According to WC, HfRuSi in Pnma (remark: doubtful: it includes the strain energy of another functional's geometry) has a formation enthalpy of -0.9 eV atom⁻¹.
At the r²SCAN level, TiTe in Cmcm (remark: doubtful: it includes the strain energy of another functional's geometry) shows a formation enthalpy of -0.7 eV atom⁻¹.
At the r²SCAN level, tetragonal Cu2Y2Zn in P4/mbm, No. 127 shows a formation enthalpy of -0.3 eV atom⁻¹.
At the r²SCAN level, monoclinic BiAg2LaS4 in P2/m, No. 10 shows a formation enthalpy of -0.9 eV atom⁻¹.
According to r²SCAN, orthorhombic PbSrCu2Lu2Te6 in Amm2, No. 38 has a formation enthalpy of -1.1 eV atom⁻¹.
At the OFR2 level, Mg4ZnTe5 in R-3m (remark: doubtful: it includes the strain energy of another functional's geometry) shows a formation enthalpy of -0.7 eV atom⁻¹.
Experiment gives Pb4La3 (phase not stated) a formation enthalpy of -448.1 kJ/mol, or -0.6635 eV/atom (direct isoperibol calorimetry). At the SOGGA level, orthorhombic Pb4La3 in Immm, No. 71 (remark: doubtful: it includes the strain energy of another functional's geometry) shows a formation enthalpy of -0.5 eV atom⁻¹.
At the vdW-DF-C09 level, LuAsO4 in I41/amd (remark: doubtful: it includes the strain energy of another functional's geometry) shows a formation enthalpy of -2.3 eV atom⁻¹.
At the PET-MAD-S 1.6 (machine-learned potential) level, BeZn2Te2Se in Cm shows a formation enthalpy of -0.6 eV atom⁻¹.
At the SOGGA level, monoclinic V2Ti3N4 in C2/m, No. 12 shows a formation enthalpy of -1.7 eV atom⁻¹.
At the SevenNet-l3i5 (machine-learned potential) level, Ca4HgPb2 in R-3m shows a formation enthalpy of -0.6 eV atom⁻¹.
According to RPA@r2SCAN, tetragonal Co2CdAsP in I4mm, No. 107 (remark: doubtful: it includes the strain energy of another functional's geometry) has a formation enthalpy of -0.1 eV atom⁻¹.